Calculated properties

Calculations on Ba3YZn4 (P4/mmm) with r2SCAN yield a mean Bader charge (Ba) of 1.02 e, a mean Bader charge (Y) of 1.47 e and a mean Bader charge (Zn) of -1.14 e.
With r2SCAN+rVV10, we obtain for Li3VS4 (P-43m) a distance to the next valence band of 0.01 eV.
Calculations on delafossite LuAgO2 (R-3m) with r2SCAN shifted to the HSE06 gap yield a refractive index at long wavelengths of 2.12, an electronic permittivity of 4.49, a refractive index at 589 nm of 2.19, a birefringence at long wavelengths of 0.067, a birefringence at 589 nm of 0.085 and a Abbe number of 21.
Calculations on Ag5In4 (P-1) with r2SCAN yield an elastic constant (C44) of 17.6 GPa, an elastic constant (C55) of 5.5 GPa, an elastic constant (C66) of 19.7 GPa, an elastic constant (C14) of 1.7 GPa, an elastic constant (C15) of -5.3 GPa and an elastic constant (C16) of -3.2 GPa.
With r2SCAN+U, we obtain for MgZn2Cr3O8 (R-3m) a mean Bader basin volume (Mg) of 4.4 Å³, a mean Bader basin volume (Zn) of 10.6 Å³, a mean Bader basin volume (Cr) of 7.3 Å³ and a mean Bader basin volume (O) of 12.0 Å³.
Calculations on Ag2PtBr6 (R-3) with r2SCAN+rVV10 shifted to the HSE06 gap yield a refractive index at 589 nm (across c) of 3.14 and a refractive index at 589 nm (along c) of 2.96.
With r2SCAN, we obtain for Ba3PbHf2O9 (P-3m1) a nearest neighbours (Hf–O) of 2.07 Å, a nearest neighbours (Pb–O) of 2.16 Å and a nearest neighbours (Ba–O) of 2.97 Å.
Calculations on CaLa3Mg2 (P4/mmm) with r2SCAN yield a unscreened plasma energy of free electrons of 2.17 eV, a least unscreened plasma energy over polarisations of 0.94 eV, a lowest plasmon of 10.09 eV, a plasmonic quality −ε1/ε2 at 633 nm of 0.68, a sunlight absorbed by an opaque piece of 37 % and a daylight through a 10 nm film of 33 %.